DFT results

Q: What does DFT-r2SCAN give for amorphous W59Mo31B10 (remark: a learned potential made the glass; some cells are partly ordered)?
A: The Kubo-Greenwood resistivity at 300 K is 139 μΩ cm.

Q: What does r2SCAN+rVV10 give for amorphous Al79Na21 oxide (remark: a learned potential made the glass)?
A: The density is 2.868 g/cm³, the Young's modulus is 116.285 GPa, the mean coordination of the cations is 4.625, the mean bond length is 1.959 Å and the formation energy is -3.056 eV/atom.

Q: What does r2SCAN+rVV10 give for amorphous Zn32Al31In28Sn9 oxide (remark: a learned potential made the glass; this method failed its lab check; its conductivities tend to be low)?
A: The Allen-Feldman thermal conductivity (100 K) is 0.399 W/(m K), the Allen-Feldman thermal conductivity (150 K) is 0.534 W/(m K), the Allen-Feldman thermal conductivity (200 K) is 0.629 W/(m K), the Allen-Feldman thermal conductivity (250 K) is 0.697 W/(m K), the Allen-Feldman thermal conductivity (400 K) is 0.804 W/(m K) and the Allen-Feldman thermal conductivity (500 K) is 0.837 W/(m K).

Q: What does r2SCAN+rVV10 give for amorphous zirconium germanium tellurium oxide (Zr₀.₃₂Ge₀.₀₅Te₀.₆₃O₂) (remark: a learned potential made the glass)?
A: The harmonic heat capacity (500 K) is 0.462 J/(g K) and the harmonic heat capacity (600 K) is 0.477 J/(g K).